DFT results

HSE (33% exact exchange) defect energies in mass action predicts that a solid solution of 40 mol% ZnTe in CdTe, Li-doped at a level of 10^18 cm⁻³, after growth at 1000 °C with anion share 1 (remark: in holes, at the solubility limit) has a log10 of the doping limit per cubic centimeter of 19.50. Experiment gives SrPdF4 (I4/mcm) a density of 5 g/cm³ (KBrF4 type, X-ray). r²SCAN gives SrPdF4 (I4/mcm) a volumetric mass density of 4.95 g/cm3, an energy above the convex hull of competing phases of -7 meV per atom and a cohesive energy of 4.41 eV atom⁻¹. PBE (five facets) predicts that PtIn2 (C1) at In richness 0.15 has a contribution of the dominant facets to the total surface area of 56.3 %. r²SCAN predicts that Ti6Nb4Al3Sn3 (P-62m) has a volumetric mass density of 6.14 g/cm3, a cohesive energy of 4.93 eV atom⁻¹ and a N(E_F) of 0.453 per eV per atom.